r2SCAN with the gap of HSE06, with independent particles gives AgCaLaS₂Se [Imm2] an imaginary refractive index k of the film at 248 nm of 1.41 and a refractive index n of the film at 248 nm of 2.65.

PBEsol gives the (11-1) surface of CuNi5S4 [C2] (no spin) a surface energy of 0.78 J m-2.

r2SCAN gives Be₂Nb₂O₇ [P-1] (temperature: 300) a largest eigenvalue of κ_lat (r2SCAN, phonon BTE, T = 300 K) of 11.07 W m⁻¹ K⁻¹, a κL (avg., isotopically pure, 300 K, r2SCAN-BTE) of 9.69 W m⁻¹ K⁻¹, a four-phonon scattering rate of heat-carrying phonons normalized to their total rate at 300 K (Boltzmann equation, r2SCAN functional) of 9.3 %, a phonon mean-free-path at a normalised accumulated thermal conductivity of 0.5 at 300 K (Peierls–Boltzmann equation, r²SCAN) of 50.7 nm, a lattice thermal conductivity along the a axis at 300 K from the Boltzmann transport equation with r2SCAN of 9.04 W m⁻¹ K⁻¹ and a lattice contribution to the thermal conductivity along b at 300 K (Boltzmann transport, r2SCAN meta-GGA) of 10.57 W m⁻¹ K⁻¹.

r2SCAN gives Bi₃O₁₁V₃ [R-3] a modulus of rigidity of 45 GPa and an E of 115 GPa.

HSE06 gives In₃MgP₅Sn [C222₁] a calculated VBM–CBM gap of 1.68 eV.

Boltzmann equation in r2SCAN+U predicts that HgMn₂O₉Sr₄ [P321] (temperature: 300) (remark: without scattering by spins) has a r2SCAN+U direction-averaged lattice thermal conductivity κL at 300 K of 2.09 W m⁻¹ K⁻¹, a lattice thermal conductivity along the least conductive direction at 300 K (BTE, r2SCAN+U) of 1.60 W m⁻¹ K⁻¹ and a r2SCAN+U Boltzmann-transport phonon thermal conductivity anisotropy factor (highest/lowest direction) at T = 300 K of 1.92.

r2SCAN+U predicts that NbO₂₀P₄V₃ [P4] has a mean atomic volume of 11.5 Å3/atom.

linear response in r2SCAN predicts that LaBi2 [Pnnm] has an EPC constant λ calculated with r2SCAN of 0.47.

r2SCAN gives Mg6NbO8 [P2/c] a mean atomic volume of 10.3 Å3/atom.

r2SCAN+rVV10 predicts that Al₄As₅Ga [R3m] has a modulus of rigidity of 45 GPa and an E of 112 GPa.

r2SCAN predicts that Al₂Ba₃Sb₄ [Fdd2] has a theoretical density of 5.12 g cm⁻³, an E_hull (compound itself excluded from the hull) of 153 meV atom⁻¹ and a cohesive energy of 3.41 eV per atom.

r2SCAN+rVV10 gives MgAl8O12(NO3)2 [P-3] a mean atomic volume of 9.6 Å3/atom.

r2SCAN predicts that Ba₂HfO₆Ti [P4/mmm] has a formation enthalpy of -3.52 eV per atom.

r2SCAN, for the best-conducting or the mean polarisation gives Ag3In8Ga [P422] a lowest plasmon energy for the most conductive or the average polarisation of 10.91 eV.

Measurements on Ag (Fm-3m) find a work function of 4.52 eV. r2SCAN predicts that the (10-10) surface of hcp Ag [P63/mmc] has a work function Φ of 4.38 eV.

strained cells' stresses (r2SCAN) gives AuInSb₈Zn₂ [P2₁] (temperature: 600, bands: hse06, carriers: holes, doping: 19) a longitudinal modulus M passed to AMSET of 73 GPa.

r2SCAN predicts that KBaTiNbO6 [R3m] has a minimum principal piezoelectric strain coefficient for a field along the polar axis of 6.0 pC/N and a k²_max (thickness-shear mode) of 88.1 %.

r2SCAN gives Sr4La5C18 [P4/mmm] a lowest Γ-point optical vibrational wavenumber of 42 1/cm and a maximum phonon frequency ω_max at the Gamma point (no NAC) of 1803 1/cm.

r2SCAN predicts that Be₄HgSTe₄ [R3m] has a bulk modulus B0 of 59 GPa.

r2SCAN+U predicts that CuMo₂O₇ [P2/c] has a wavenumber of the softest optical phonon of 31 1/cm.

r2SCAN gives the (010) surface of lanthanum gallium garnet (La₃Ga₅O₁₂) [Pm] a surface energy of 1.07 J m-2.

HSE06 gives As₈BaF₆GeO₁₂ [P2/m] a calculated lowest direct bandgap of 4.89 eV, a bandgap calculated with spin–orbit coupling (SOC) of 4.87 eV, a theoretical density of 3.69 g cm⁻³ and an E_hull (compound itself excluded from the hull) of 89 meV atom⁻¹.

derived from first-order quasi-harmonic phonons in HSE06 (with r2SCAN's k-mesh correction) gives La2ThSi6CN10 [Cmm2] a thermoelastic relaxation strength at 300 K (HSE06) of 2.25 parts per thousand.

r2SCAN predicts that Si₅Ta₆ [Ibam] has a lowest mode Grüneisen parameter among Γ-point phonons above 50 cm⁻¹ of 1.13, a mode Grüneisen parameter γi for the highest zone-centre optical mode of 1.42, a dω/dP of the highest-frequency Γ-point mode of 3.18 cm⁻¹ per GPa, a maximum phonon frequency ω_max at the Gamma point (no NAC) of 482 1/cm, a pressure-induced shift rate of the highest-frequency Raman peak of 3.18 cm⁻¹ per GPa and a bulk modulus B under hydrostatic conditions of 215 GPa.